Computed values

formula & system & functional & electron affinity [eV] \\
\hline
BAs & sheet & RPBE & 4.06 \\